DFT results

orthorhombic Sr2Au2ZnSi5 (space group Amm2); mBEEF; V/N 19.5 Å³/atom
orthorhombic V2Co3Ni (space group Cmmm), at 5 GPa; HSE06; V/N 10.6 Å³/atom